Calculated properties

crystal & symmetry & system & functional & remark & result \\
\hline
cubic copper & #225 & Al-S complex formed by replacing two Cu atoms with one Al and one S, 108-atom host supercell & r2SCAN & this method missed its lab check on indium's pairs in Cu and Ag & binding energy E$_b$ in the most energetically favorable arrangement identified (positive values indicate attraction) 0.014 eV \\
single Mo atom on freestanding pristine monolayer MoTe$_2$ in the 1H phase & - & - & HSE06+rVV10 on r2SCAN+rVV10 geometries & the same calculation in r2SCAN+rVV10 missed its lab check & E$_{sheet}$ + E$_{free}$ atom − E$_{sheet}$+atom at the most stable site 4.42 eV; saddle-point energy for passing through, measured from the free-atom limit -0.15 eV \\
one Rh atom on free-standing monolayer 1H-MoTe2 with two Te vacancies, one in each face and as close as they can be & - & - & HSE06+rVV10 on r2SCAN+rVV10 geometries & the same calculation in r2SCAN+rVV10 missed its lab check & E$_{sheet}$ + E$_{free}$ atom − E$_{sheet}$+atom at the most stable site 4.65 eV; saddle-point energy for passing through, measured from the free-atom limit -4.07 eV; energy at the most stable site relative to an adatom on the pristine sheet -1.85 eV; energy change from an adatom on the pristine sheet to the transition state for crossing the sheet -1.27 eV \\
single Mg atom on suspended graphene with a hexavacancy (one C6 ring missing) whose 6 rim atoms are each saturated with one F & - & - & rev-vdW-DF2 on r2SCAN+rVV10 geometries & the same calculation in r2SCAN+rVV10 missed its lab check; a lower state that displaces an atom of the sheet isn't counted & E$_{sheet}$ + E$_{free}$ atom − E$_{sheet}$+atom at the most stable site 0.83 eV; energy at the most stable site relative to an adatom on the pristine sheet -0.67 eV \\
one Ir atom on free-standing pristine monolayer 1H-MoS2, at 6% biaxial tension & - & - & RPBE on r2SCAN+rVV10 geometries & the same calculation in r2SCAN+rVV10 missed its lab check & E$_{sheet}$ + E$_{free}$ atom − E$_{sheet}$+atom at the most stable site 3.70 eV; saddle-point energy for passing through, measured from the free-atom limit -2.32 eV \\
isolated Fe atom on defective free-standing ML 1H-MoSe$_2$ (one V_Se, upper Se sublayer) & - & - & RPBE on r2SCAN+rVV10 geometries & the same calculation in r2SCAN+rVV10 missed its lab check & E$_{sheet}$ + E$_{free}$ atom − E$_{sheet}$+atom at the most stable site 3.08 eV; saddle-point energy for passing through, measured from the free-atom limit -0.55 eV; energy at the most stable site relative to an adatom on the pristine sheet -1.91 eV; energy change from an adatom on the pristine sheet to the transition state for crossing the sheet 0.62 eV \\
isolated Pd atom on defective free-standing ML 1H-WSe$_2$ (one V_Se, upper Se sublayer) & - & - & HSE06+rVV10 on r2SCAN+rVV10 geometries & the same calculation in r2SCAN+rVV10 missed its lab check & E$_{sheet}$ + E$_{free}$ atom − E$_{sheet}$+atom at the most stable site 4.28 eV; saddle-point energy for passing through, measured from the free-atom limit 1.24 eV; energy at the most stable site relative to an adatom on the pristine sheet -2.39 eV; energy change from an adatom on the pristine sheet to the transition state for crossing the sheet 3.13 eV \\
one Cd atom on free-standing pristine monolayer 1T-ZrS2 & - & - & RPBE on r2SCAN+rVV10 geometries & the same calculation in r2SCAN+rVV10 missed its lab check; may not be converged & E$_{sheet}$ + E$_{free}$ atom − E$_{sheet}$+atom at the most stable site -0.22 eV; saddle-point energy for passing through, measured from the free-atom limit 4.20 eV \\
isolated Mn atom on defective free-standing ML 1T-ZrS$_2$ (one V_S, upper S sublayer) & - & - & rev-vdW-DF2 on r2SCAN+rVV10 geometries & the same calculation in r2SCAN+rVV10 missed its lab check; a site away from the opening is lower & E$_{sheet}$ + E$_{free}$ atom − E$_{sheet}$+atom at the most stable site 3.26 eV; energy at the most stable site relative to an adatom on the pristine sheet -0.31 eV \\
one Mn atom on free-standing pristine monolayer 1T-HfSe2 & - & - & rev-vdW-DF2 on r2SCAN+rVV10 geometries & the same calculation in r2SCAN+rVV10 missed its lab check; may not be converged & E$_{sheet}$ + E$_{free}$ atom − E$_{sheet}$+atom at the most stable site 2.30 eV; saddle-point energy for passing through, measured from the free-atom limit -0.54 eV \\
one W atom on free-standing graphene with a single C vacancy under 2% biaxial tensile strain & - & - & r2SCAN+rVV10 & this method missed its lab check & E$_{sheet}$ + E$_{free}$ atom − E$_{sheet}$+atom at the most stable site 8.92 eV; saddle-point energy for passing through, measured from the free-atom limit -5.32 eV; formation energy at the most stable site, referenced to bulk W -0.57 eV; energy of the penetration transition state referenced to bulk W 3.04 eV; energy at the most stable site relative to an adatom on the pristine sheet -8.21 eV; energy change from an adatom on the pristine sheet to the transition state for crossing the sheet -4.60 eV \\
Ni adatom on free-standing graphene with a hexavacancy (one six-membered ring missing) whose 6 rim atoms are replaced by O & - & - & RPBE on r2SCAN+rVV10 geometries & the same calculation in r2SCAN+rVV10 missed its lab check & E$_{sheet}$ + E$_{free}$ atom − E$_{sheet}$+atom at the most stable site 0.73 eV; energy at the most stable site relative to an adatom on the pristine sheet 0.02 eV \\
single Mn atom on freestanding pristine monolayer GaSe & - & - & HSE06+rVV10 on r2SCAN+rVV10 geometries & the same calculation in r2SCAN+rVV10 missed its lab check & E$_{sheet}$ + E$_{free}$ atom − E$_{sheet}$+atom at the most stable site 0.53 eV; saddle-point energy for passing through, measured from the free-atom limit 0.53 eV \\
one Zr atom on unsupported 1H-MoS$_2$ monolayer with three S columns removed around a single ring & - & - & HSE06+rVV10 on r2SCAN+rVV10 geometries & the same calculation in r2SCAN+rVV10 missed its lab check & E$_{sheet}$ + E$_{free}$ atom − E$_{sheet}$+atom at the most stable site 7.70 eV; saddle-point energy for passing through, measured from the free-atom limit -5.44 eV; energy at the most stable site relative to an adatom on the pristine sheet -4.57 eV; energy change from an adatom on the pristine sheet to the transition state for crossing the sheet -2.31 eV \\
single V atom on freestanding pristine monolayer GaSe & - & - & r2SCAN+rVV10 & this method missed its lab check & E$_{sheet}$ + E$_{free}$ atom − E$_{sheet}$+atom at the most stable site 2.58 eV; formation energy at the most stable site, referenced to bulk V 2.33 eV \\
single Ru adatom on suspended graphene containing a divacancy with its 4 edge atoms alternately replaced by N and O & - & - & rev-vdW-DF2 on r2SCAN+rVV10 geometries & the same calculation in r2SCAN+rVV10 missed its lab check & E$_{sheet}$ + E$_{free}$ atom − E$_{sheet}$+atom at the most stable site 4.12 eV; energy at the most stable site relative to an adatom on the pristine sheet -2.29 eV \\
one Zr atom on free-standing graphene with a six-atom hole (one ring) whose 6 rim atoms each carry one F & - & - & rev-vdW-DF2 on r2SCAN+rVV10 geometries & the same calculation in r2SCAN+rVV10 missed its lab check; a lower state that displaces an atom of the sheet isn't counted & E$_{sheet}$ + E$_{free}$ atom − E$_{sheet}$+atom at the most stable site 2.52 eV; energy at the most stable site relative to an adatom on the pristine sheet -0.37 eV \\
single zirconium adatom on suspended monolayer HfS$_2$ (1T polytype) without defects & - & - & RPBE on r2SCAN+rVV10 geometries & the same calculation in r2SCAN+rVV10 missed its lab check; may not be converged & E$_{sheet}$ + E$_{free}$ atom − E$_{sheet}$+atom at the most stable site 4.70 eV; saddle-point energy for passing through, measured from the free-atom limit -1.91 eV \\
single Li atom on freestanding pristine monolayer TaS$_2$ in the 1H phase & - & - & rev-vdW-DF2 & the same calculation in r2SCAN+rVV10 missed its lab check & E$_{sheet}$ + E$_{free}$ atom − E$_{sheet}$+atom at the most stable site 3.59 eV; saddle-point energy for passing through, measured from the free-atom limit 0.79 eV; formation energy at the most stable site, referenced to bulk Li -2.03 eV; energy of the penetration transition state referenced to bulk Li 2.35 eV \\
single Y atom on suspended graphene with one C vacancy and N substituted at all 3 rim sites & - & - & HSE06+rVV10 on r2SCAN+rVV10 geometries & the same calculation in r2SCAN+rVV10 missed its lab check & E$_{sheet}$ + E$_{free}$ atom − E$_{sheet}$+atom at the most stable site 6.35 eV; energy at the most stable site relative to an adatom on the pristine sheet -4.66 eV \\
Co adatom on a free-standing 1H-MoTe$_2$ monolayer with a V_Te2 column vacancy (top and bottom Te of the same column missing) & - & - & rev-vdW-DF2 on r2SCAN+rVV10 geometries & the same calculation in r2SCAN+rVV10 missed its lab check & E$_{sheet}$ + E$_{free}$ atom − E$_{sheet}$+atom at the most stable site 3.57 eV; saddle-point energy for passing through, measured from the free-atom limit -3.47 eV; energy at the most stable site relative to an adatom on the pristine sheet -1.21 eV; energy change from an adatom on the pristine sheet to the transition state for crossing the sheet -1.11 eV \\
single Na atom on freestanding 1T-PtS$_2$ monolayer with two S vacancies at nearest sites on opposite faces & - & - & HSE06+rVV10 on r2SCAN+rVV10 geometries & the same calculation in r2SCAN+rVV10 missed its lab check; the empty opening is metastable & E$_{sheet}$ + E$_{free}$ atom − E$_{sheet}$+atom at the most stable site 2.99 eV; saddle-point energy for passing through, measured from the free-atom limit -0.53 eV; energy at the most stable site relative to an adatom on the pristine sheet -1.24 eV; energy change from an adatom on the pristine sheet to the transition state for crossing the sheet 1.22 eV \\
one Hf atom on a freestanding ML h-BN membrane with a single N-site vacancy (V_N) & - & - & RPBE on r2SCAN+rVV10 geometries & the same calculation in r2SCAN+rVV10 missed its lab check; a lower state that displaces an atom of the sheet isn't counted & E$_{sheet}$ + E$_{free}$ atom − E$_{sheet}$+atom at the most stable site 3.14 eV; energy at the most stable site relative to an adatom on the pristine sheet -3.02 eV \\
NiAl & Pm-3m & Ti-C pair (Ti on Al's site and C off-centre on a vacant Ni site), CsCl type structure, 108-site supercell & r2SCAN & not checked against measurements; the lone C has another site of nearly the same energy; may include binding to the vacancy beside C & binding energy E$_b$ in the most energetically favorable arrangement identified (positive values indicate attraction) 0.895 eV \\